DFT results

gaseous W(HCOO)(OH)Cl2; PBE0-D3(BJ)//ωB97X-D3(BJ) (remark: the singlet is spin-contaminated, so the true gap may be twice this; strong spin-orbit coupling is left out); ΔEST (singlet minus triplet) 33.2 kJ/mol
gaseous Mo(SiH3O)2I2; PBE0-D3(BJ)//ωB97X-D3(BJ) (remark: the singlet is spin-contaminated, so the true gap may be twice this); ΔEST (singlet minus triplet) 30.8 kJ/mol
gaseous Rh(CH3)Cl2; ωB97M-V//ωB97X-D3(BJ); ΔEST (singlet minus triplet) 8.5 kJ/mol
gaseous Mo(NH2O)(OH)Cl2; ωB97M-V//ωB97X-D3(BJ) (remark: the singlet is spin-contaminated, so the true gap may be twice this); ΔEST (singlet minus triplet) 35.3 kJ/mol
gaseous Ni(SiH3)Cl; r²SCAN-D4//ωB97X-D3(BJ) (remark: the singlet is spin-contaminated, so the true gap may be twice this); ΔEST (singlet minus triplet) 14.9 kJ/mol
gaseous MoOI2; PW6B95-D3(BJ)//ωB97X-D3(BJ) (remark: the singlet is spin-contaminated, so the true gap may be twice this); ΔEST (singlet minus triplet) 25.4 kJ/mol
gaseous Ni(EtCp)2; r²SCAN-D4//ωB97X-D3(BJ) (remark: the singlet is spin-contaminated, so the true gap may be twice this); ΔEST (singlet minus triplet) 33.1 kJ/mol
gaseous [W(OEt)5]2; PBE0-D3(BJ) (remark: a ground state's spin is unsure); E(singlet) − E(triplet) -21.5 kJ/mol
gaseous Mo(NH2NH)Cl3; ωB97M-V//ωB97X-D3(BJ) (remark: the singlet is spin-contaminated, so the true gap may be twice this); ΔEST (singlet minus triplet) 33.3 kJ/mol
gaseous Ru(thd)2, thd: 2,2,6,6-tetramethyl-3,5-heptanedionato; PBE0-D3(BJ); E(singlet) − E(triplet) 67.2 kJ/mol
gaseous Ni(acnac)2, acnac: 4-methylamino-3-penten-2-onato; ωB97M-V//PBE0-D3(BJ) (remark: a ground state's spin is unsure); E(singlet) − E(triplet) 3.1 kJ/mol
gaseous IrI3; ωB97M-V//PBE0-D3(BJ) (remark: a ground state's spin is unsure); E(singlet) − E(triplet) 2.1 kJ/mol; energy of the quintet relative to the triplet 21.4 kJ/mol